Calculated properties

| Formula | Space group | System | Theory | Remark | Result |
|---|---|---|---|---|---|
| isolated neutral He–B atom pair | - | lowest state identified, spin-unrestricted SCF | scalar-relativistic LDA | unlike r2SCAN's | net number of unpaired spins (0.3 Å apart) 1; net number of unpaired spins (0.35 Å apart) 1; net number of unpaired spins (0.9 Å apart) 1 |
| Mo (110), bare | - | reaction MoOCl4 → MoOCl3* + Cl* at a full inhibitor layer of pyridine (bound by pyridine → C5H4N* + ½ H2; 4.6 per nm²), less one molecule per cell,, supercell area 1.54 nm², p_gas = 10 Pa | transition-state theory on rev-vdW-DF2//r²SCAN+rVV10 | not checked against measurements; from a constrained structure, not a true saddle; the inhibitors move aside, over an unknown barrier; with estimated vibrations | log10 of the net rate per site in s⁻¹, ignoring competing reactions (250 °C) 4.2; log10 of the net rate per site in s⁻¹, ignoring competing reactions (400 °C) 4.1; log10 of the net rate per site in s⁻¹, ignoring competing reactions (550 °C) 4.0 |
| ordered Hf0.5Zr0.5O2 | #7 | Fe_{Hf}, polar orthorhombic phase, Hf and Zr in alternate (001) planes, charge -1, spin 5/2, about C1 symmetry, nucleus: O with 1 Hf at 2.02 Å, 1 Fe at 2.07 Å and 1 Zr at 2.12 Å, 2.07 Å from the atom with the most spin | r²SCAN on HSE06 geometries | in a test radical the isotropic part was over 25% off the all-electron value | isotropic ¹⁷O hyperfine coupling a -12.5 MHz; axial ¹⁷O hyperfine coupling b (A∥ = a + 2b) -2.81 MHz |
| H-terminated Si(100)-(2×1) (one H per dimer atom) vs. a-SiO2 (4.1 OH/nm²) | - | initial uptake of MoOF4 with no inhibitor, precursor pressure of 10 Pa | transition-state theory on rev-vdW-DF2//r²SCAN+rVV10 (no better than guessing on published processes) | this method missed its lab check on sticking probabilities; first steps on ideal surfaces, not a film's selectivity; one patch of a glass that a learned potential made; the limits are for a further step that takes 1 s or no time; the slab has a lower form; this approach missed its lab check on selectivity; uptake on H-terminated Si is rough | lower limit of log10 of the uptake rate on H-terminated Si over that on SiO2 (250 °C) -12.2; lower limit of log10 of the uptake rate on H-terminated Si over that on SiO2 (400 °C) -11.5; lower limit of log10 of the uptake rate on H-terminated Si over that on SiO2 (550 °C) -11.5; upper limit of log10 of the uptake rate on H-terminated Si over that on SiO2 (250 °C) -7.8; upper limit of log10 of the uptake rate on H-terminated Si over that on SiO2 (400 °C) -5.8; upper limit of log10 of the uptake rate on H-terminated Si over that on SiO2 (550 °C) -4.5 |
| (2×1) phase of H-covered Si(001) | - | reaction SnH4(g) + H* → SnH3* + H2(g) (exchange with a surface group; the molecule's Sn atom gives one of its own H atoms to the leaving group, and takes the surface's) at a surface Si atom, 2.36 nm² simulation cell | ωB97M-V//r²SCAN+rVV10 with a CCSD(T) cluster correction | not checked against measurements | adsorption energy before reaction (negative if bound) -0.32 eV; reaction energy (from the separated reactants to the separated products) -0.49 eV; reaction energy (from the separated reactants to the adsorbed products, before desorption) -0.53 eV; desorption energy of the gaseous product 0.04 eV |
| NH3 adsorbed on Ni/Si-terminated NiSi(111) | - | - | rev-vdW-DF2 | this method missed its lab check | adsorption energy (negative if bound) -1.17 eV |
| Ge (germanium) | #227 | (111)[1-10] shear loading, all other σ_ij = 0 | RPBE | - | true shear stress (at 1.4% shear strain) 0.52 GPa; true shear stress (at 3.5% shear strain) 1.30 GPa; true shear stress (at 7% shear strain) 2.53 GPa; true shear stress (at 10.5% shear strain) 3.61 GPa; true shear stress (at 14% shear strain) 4.49 GPa; true shear stress (at 17.5% shear strain) 5.18 GPa |
| monoclinic HfO2 | P21/c | Sn on Hf's site next to interstitial H, charge +1, atom: Sn with 7 O at 2.02 to 2.35 Å, part of the defect | r²SCAN ΔSCF | such values missed their lab check, which had only other elements | core-level Sn 3d binding-energy shift (relative to Sn on Hf's site at charge 0) 0.43 eV; initial-state part of the Sn 3d shift (relative to Sn on Hf's site at charge 0) 0.43 eV; final-state (screening) part of the Sn 3d shift (relative to Sn on Hf's site at charge 0) 0.00 eV |
| free-standing (110) slab of tetragonal (P42/nmc) ZrO2 with 6 cation layers | - | HCl adsorbed on both surfaces at 2 per 26 Å² each, indexed to lattice parameters 3.6, 3.6 and 5.2 Å | r²SCAN+rVV10 | not checked against measurements; it may have no barrier to the lower form; only metastable | surface energy (mean of both faces, relative to the crystal and free HCl at 0 K) -0.01 J/m2; energy relative to the bulk monoclinic (P21/c) phase and free HCl at 0 K 57.6 meV per cation; energy change from the bare film (per HCl taken up, negative if favorable) -1.774 eV; energy above the lowest structure found for this film 77 meV per cation |
| α-cristobalite SiO2(101) with 4.9 × 10¹⁴ F atoms per cm² | - | etch step F2(g) → 2 F (near the surface, with no covalent bond to it), with none of the surface's bonds parted, where F isn't free, but shares its unpaired electron with O, 2.0 Å away (the first reaction of F2 near the Si-O back bond of (*O)SiF3; once the site has reacted with 2 HF), in-plane supercell area: 1.63 nm2 | r²SCAN+rVV10 | - | zero-point correction to the adsorption energy before reaction 0.02 eV; zero-point correction to the reaction energy (from the separated reactants to the product) 0.00 eV |
| Ru (0001), bare | - | reaction HfCp(NMe2)3 → C11H22HfN3* + H* (by C-H scission; HfCp(NMe2)3 = (cyclopentadienyl)tris(dimethylamido)hafnium) at a full inhibitor layer of pivalic acid (bound by tBuCOOH → C5H9O2* + ½ H2; 3.8 per nm²), 1.57 nm² periodic slab model | optB88-vdW//r²SCAN+rVV10 | not checked against measurements | transition-state energy (relative to the separated reactants) 1.36 eV; activation barrier (from the adsorbed state) 2.19 eV; shift of the transition-state energy by the inhibitor (inhibited less uninhibited surface, each at its best site) 3.53 eV |
| gas-phase dissociative ionization e⁻ + AlMe2(OPh) → AlMe2⁺ + OPh + 2 e⁻ | - | - | PBE0-D3(BJ)//ωB97X-D3(BJ) | not checked against measurements | thermochemical threshold energy at 0 K 10.34 eV |
| a-InGaZnO4 (cooling rate 3 K/ps) | - | In atom (bonded to 6 O; 3.63 Å from the defect) at an O vacancy holding two H (charge 0; as two H on metals; the missing O was bonded to 1 In, 1 Ga and 2 Zn; nearest metals Ga at 1.9 Å, Zn at 2.2 Å, In at 2.4 Å, Zn at 2.5 Å and Ga at 3.5 Å) | HSE06 on r²SCAN geometries | such values missed their lab check, which had only other elements; a learned potential made the glass | quadrupole coupling C_Q of ¹¹⁵In -161 MHz |
| the gas-phase reaction Ru(CO)4(CNMe) → Ru(CO)3(CNMe) + CO | - | CNMe: methyl isocyanide | ωB97M-V//PBE0-D3(BJ) | this method missed its lab check | bond dissociation enthalpy at 298 K 126.5 kJ/mol; Gibbs energy of reaction at 298 K and 1 bar 78 kJ/mol; Gibbs energy of reaction at 500 K and 1 bar 44 kJ/mol; Gibbs energy of reaction at 700 K and 1 bar 10 kJ/mol |
| a-InGaZnO (In:Ga:Zn = 5:1:3) | - | O atom (neighbours Ga at 1.84 Å (which has 4 O), Ga at 1.91 Å (3 O), In at 2.16 Å (6 O); 3.09 Å from the defect) at an O vacancy (charge 0; the missing O was bonded to 2 In, 1 Ga and 1 Zn; nearest metals Ga at 1.7 Å, Zn at 1.7 Å, In at 2.5 Å, In at 3.0 Å and Ga at 3.5 Å) | HSE06 ΔSCF on r²SCAN geometries | not checked against measurements; a learned potential made the glass | core-level O 1s binding-energy shift (relative to its element's mean in the defect-free film) -0.25 eV |
| Cu(111)-supported Cu4 cluster | - | lowest-energy isomer identified, without surface reaction | RPBE | the same calculation in r2SCAN+rVV10 missed its lab check | binding energy per atom against isolated adatoms (positive if bound) 0.21 eV; energy to detach one atom as an isolated adatom 0.41 eV; energy per atom relative to the bulk metal 0.49 eV; binding energy per atom against free atoms (positive if bound) 2.55 eV; energy to split into adsorbed clusters of 2 and 2 atoms 0.57 eV |